{"compound": "ordered Mg0.4Cd0.4Zn0.2S", "space_group": "#119", "method": "PET-MAD-S 1.6 (machine-learned potential)", "formation energy [eV per atom]": -1.2}
{"compound": "Li-Pd-Cu compound Li2PdCu9", "space_group": "#164", "method": "GGA-PBEsol", "formation energy [eV per atom]": 0.0}